Computed values

Nb$_{2}$Pt (C2/m) | DFT-r2SCAN | a: 4.172 Å | length of lattice vector b: 3.763 Å | cell length c: 6.787 Å | crystal density: 12.47 g/cm³ | ⟨d$_{NN}$⟩: 2.803 Å | average distance between Pt and its 12 nearest neighbours: 2.852 Å
MoSTe (Pnma), Se-on-S substitution, 1 in every 8 substituted | r2SCAN+D3(BJ) | a: 13.92 Å | length of lattice vector b: 3.349 Å | cell length c: 5.750 Å | mean distance between the dopant and its 3 nearest neighbours: 2.522 Å | volumetric strain based on volume per atom: 0.778 %
copper selenophosphate (Cu$_{3}$PSe$_{4}$) (Pmn2$_{1}$), Hg-on-Cu substitution (site 1 of 2), 1 in every 12 substituted | DFT-r2SCAN | a: 7.851 Å | length of lattice vector b: 6.686 Å | cell length c: 6.413 Å | mean distance between the dopant and its 4 nearest neighbours: 2.680 Å | volumetric strain based on volume per atom: 3.134 %
MgNbPd$_{6}$ (P4/mmm), Ti-on-Nb substitution, 1 in every 4 substituted | DFT-r2SCAN | a: 3.938 Å | cell length c: 7.820 Å | mean distance between the dopant and its 12 nearest neighbours: 2.751 Å | volumetric strain based on volume per atom: -0.394 %
Ta$_{3}$Al (Cmcm) | DFT-r2SCAN | a: 6.214 Å | length of lattice vector b: 9.560 Å | cell length c: 4.669 Å | crystal density: 13.65 g/cm³ | ⟨d$_{NN}$⟩: 2.782 Å | minimum nearest-neighbour distance: 2.770 Å
Zr2Sn3S3Se7 (Cm) | r2SCAN+D3(BJ) | a: 23.59 Å | length of lattice vector b: 3.758 Å | cell length c: 8.883 Å | crystal density: 5.175 g/cm³ | ⟨d$_{NN}$⟩: 2.631 Å | β angle of the conventional unit cell: 104.5 degrees
Cr$_{3}$W$_{4}$CN$_{6}$ (P3m1) | DFT-PBEsol | a: 2.797 Å | cell length c: 19.07 Å
LiRuO$_{3}$ (C2/m) | DFT-PBEsol | a: 4.931 Å | length of lattice vector b: 8.478 Å | cell length c: 4.971 Å | β angle of the conventional unit cell: 104.1 degrees
Cu$_{2}$InGaS$_{4}$ (I$\bar{4}$2m), Pb-on-Cu substitution, 1 in every 8 substituted | DFT-r2SCAN | a: 5.540 Å | cell length c: 10.93 Å | mean distance between the dopant and its 4 nearest neighbours: 2.760 Å | volumetric strain based on volume per atom: 5.718 %
BaBiO3 (P-1), P substituting for Bi (site 2 of 2), 1 in 6 | DFT-PBEsol | a: 6.050 Å | length of lattice vector b: 6.054 Å | cell length c: 6.180 Å | mean distance between the dopant and its 6 nearest neighbours: 1.877 Å | volumetric strain based on volume per atom: -2.959 %
C16 Al$_{2}$Cu, Cd-on-Cu substitution, dopant: Cd, 25% | DFT-r2SCAN | a: 6.142 Å | cell length c: 4.958 Å | mean distance between the dopant and its 10 nearest neighbours: 2.699 Å | volumetric strain based on volume per atom: 8.254 %
Cu2HgSiS4 (Pmn21), Sn substituting for Cu, 1 in 8 | DFT-r2SCAN | a: 7.740 Å | length of lattice vector b: 6.588 Å | cell length c: 6.317 Å | mean distance between the dopant and its 4 nearest neighbours: 2.724 Å | volumetric strain based on volume per atom: 4.720 %
Y$_{2}$AuAg$_{3}$ (P4mm), Sr-on-Y substitution (next to 6 Ag and 4 Au), 1 in every 8 substituted | DFT-r2SCAN | a: 3.751 Å | cell length c: 9.172 Å | mean distance between the dopant and its 10 nearest neighbours: 3.142 Å | volumetric strain based on volume per atom: 1.861 %
Pd$_{2}$Al (Pnma), Si-on-Al substitution, 1 in every 8 substituted | DFT-PBEsol | a: 5.406 Å | length of lattice vector b: 4.037 Å | cell length c: 7.750 Å | mean distance between the dopant and its 10 nearest neighbours: 2.610 Å | volumetric strain based on volume per atom: -0.310 %
cadmium indate (CdIn$_{2}$O$_{4}$) (I4$_{1}$/amd), Ru-on-In substitution, 1 in every 8 substituted | DFT-r2SCAN | a: 6.475 Å | cell length c: 9.168 Å | mean distance between the dopant and its 6 nearest neighbours: 2.080 Å | volumetric strain based on volume per atom: -1.282 %
titanium dibromide (TiBr$_{2}$), freestanding sheet | DFT-PBEsol | a: 3.362 Å | length of lattice vector b: 6.093 Å | z$_{max}$ − z$_{min}$ of the atomic positions: 3.747 Å